When the reaction O-H* + Al(iBu)3 → O-Al(iBu)2* + isobutane (Al(iBu)3 = triisobutylaluminium) at a full inhibitor layer of (dimethylamino)trimethylsilane (bound by SiMe3(NMe2) + H* → SiC3H9* + C2H7N; 2.8 per nm²), less one molecule per cell, on amorphous SiO2 with 4.1 OH per nm² (1.45 nm² cell, gas at 10 Pa) is calculated with transition-state theory on HSE06-D3(BJ)//r2SCAN+rVV10 (remark: not checked against measurements; one patch of a glass that a learned potential made; the slab has a lower form; with estimated vibrations), the log10 of the net rate per site in s⁻¹, ignoring competing reactions (150 °C) is 0.7, the log10 of the net rate per site in s⁻¹, ignoring competing reactions (250 °C) is -0.2 and the log10 of the net rate per site in s⁻¹, ignoring competing reactions (350 °C) is -0.8. When H2 adsorbed on Si(100)-(2×1), with one H on each dimer atom, carrying the product of Si-H* + Ru(tmm)(CO)3 → Si-Ru(CO)3(tmm·H)* (1.18 nm² periodic slab model) is calculated with transition-state theory on rev-vdW-DF2//r2SCAN+rVV10 (remark: not checked against measurements; the precursor's own reaction is doubtful), the log10 of the rate constant of molecular desorption in s⁻¹ (150 °C) is 12.4, the log10 of the rate constant of molecular desorption in s⁻¹ (250 °C) is 12.3, the log10 of the rate constant of molecular desorption in s⁻¹ (350 °C) is 12.2 and the log10 of the rate constant of molecular desorption in s⁻¹ (450 °C) is 12.1.